| Formula | Space group | Case | Theory | Remark | Result |
|---|---|---|---|---|---|
| Ta2C (tantalum hemicarbide) | P-3m1, #164 | F bound to the C vacancy, F adjacent to 6 Ta | r²SCAN | not checked against measurements | interstitial F–vacancy binding energy without zero-point correction (positive = attractive) 1.02 eV; interstitial F–vacancy binding energy including zero-point energy (positive = attractive) 1.08 eV |
| Os (osmium) | P63/mmc, #194 | bound vacancy–fluorine pair, F adjacent to 3 Os | PBEsol on rescaled r²SCAN geometries | not checked against measurements | interstitial F–vacancy binding energy without zero-point correction (positive = attractive) 5.57 eV; F–vacancy binding energy (relative to interstitial F, positive for attraction, with r2SCAN ZPE correction) 5.62 eV |